At the r²SCAN+rVV10 level, tin(II) telluride (SnTe) (Pnma) shows a mean phonon frequency (Sn) of 83 cm-1 and a mean phonon frequency (Te) of 91 cm-1.
At the r²SCAN+rVV10 level, MnGeSe3 (P21/m) shows a mean phonon frequency (Mn) of 192 cm-1, a mean phonon frequency (Ge) of 138 cm-1 and a mean phonon frequency (Se) of 127 cm-1.
According to r2SCAN, Cu2 Hg1 S2 Se2 Si1 (C2) has a mean phonon frequency (Cu) of 112 cm-1, a mean phonon frequency (Hg) of 58 cm-1, a mean phonon frequency (Si) of 359 cm-1, a mean phonon frequency (Se) of 159 cm-1 and a mean phonon frequency (S) of 269 cm-1.
At the r²SCAN+U level, Ca1 Mn1 O6 Sr3 (R-3c) shows a mean phonon frequency (Sr) of 147 cm-1, a mean phonon frequency (Ca) of 266 cm-1, a mean phonon frequency (Mn) of 329 cm-1 and a mean phonon frequency (O) of 386 cm-1.
At the r2SCAN level, F5 Pd1 Sr1 (C2/c) shows a mean phonon frequency (Sr) of 139 cm-1, a mean phonon frequency (Pd) of 233 cm-1 and a mean phonon frequency (F) of 267 cm-1.
According to r²SCAN+U, Ba5 Mn4 O21 Y8 (I4/m) has a mean phonon frequency (Ba) of 98 cm-1, a mean phonon frequency (Y) of 195 cm-1, a mean phonon frequency (Mn) of 226 cm-1 and a mean phonon frequency (O) of 357 cm-1.
According to r2SCAN, sodium thioarsenite (Na3AsS3) (P213) has a mean phonon frequency (Na) of 142 cm-1, a mean phonon frequency (As) of 170 cm-1 and a mean phonon frequency (S) of 198 cm-1.
According to r²SCAN+rVV10, Cd(H2PO4)2·2H2O (P21/c) has a mean phonon frequency (Cd) of 121 cm-1, a mean phonon frequency (H) of 1638 cm-1, a mean phonon frequency (P) of 630 cm-1 and a mean phonon frequency (O) of 486 cm-1.